First-principles data

[HSE06+SOC] Ca2MgAl2Si3O12 (P1), holes (remark: The holes are so heavy that they may hop rather than move in bands, which the calculation assumes): thermoelectric power (TEP) at 900 K with doping of 1e+18 per cubic centimetre = 867 uV/K, thermoelectric power (TEP) at 900 K with doping of 1e+19 per cubic centimetre = 669 uV/K, thermoelectric power (TEP) at 900 K with doping of 1e+20 per cubic centimetre = 470 uV/K, thermoelectric power (TEP) at 900 K with doping of 1e+21 per cubic centimetre = 271 uV/K